Computed values

compound; case; method; remark; shortest bond from adsorbate Cl to surface Hf [angstrom]; shortest bond from adsorbate Ti to surface O [angstrom]; largest Ti-Cl bond length change upon adsorption [angstrom]
TiCl4 adsorbed on fluorinated monoclinic HfO2(001), with 7.6 bridging F per nm²; coverage 0.95 per nm², intact; r²SCAN+rVV10; "one of several forms of this termination; the surface is metastable, as it has a lower form"; 2.60; 1.90; 0.254